## Si dangling bond (backed by three O) with added OH near the interface of SiO2 on Si(001), 3.1 Å into the amorphous SiO2 from interface 1
HSE results
remark: one site in one model; shallow levels aren't counted; a lower structure may be missing
Fermi-level-independent charge state within the band gap of Si: 0.00 e